With GW (G0W0 from PBEsol), we obtain for monoclinic MgCdZn2Se2S2 (Cm, no. 8) a calculated Eg of 2.24 eV.
With LDA, we obtain for a (110)-oriented cubic Cs3IrH6 surface (Fm-3m, no. 225) (slab thickness = 12.7 Å) a calculated Eg of 1.67 eV.
With r2SCAN+rVV10, we obtain for tetragonal TaRh4 (I4/mmm, no. 139) a calculated Eg of 0.00 eV.
With HSE06, we obtain for monoclinic Co2Cu3 (C2/m, no. 12) a calculated Eg of 0.00 eV.
Calculations on tetragonal Mg3RhAg2 (P4/mmm, no. 123) with r2SCAN+SOC yield a calculated Eg of 0.00 eV.
With HSE06, we obtain for a (100)-oriented tetragonal MgPt2Al surface (I4/mmm, no. 139) (slab thickness = 6.1 Å) a calculated Eg of 0.00 eV.
Calculations on a slab cut parallel to the (001) plane of Y5InTe4 (around 9 Å in thickness, indices relative to the ordered structure's axes, outermost In exchanged for Al) with HSE06 yield a calculated Eg of 0.00 eV.
With HSE03, we obtain for tetragonal Rh2AgAu3Zn6 (I4mm, no. 107) a calculated Eg of 0.00 eV.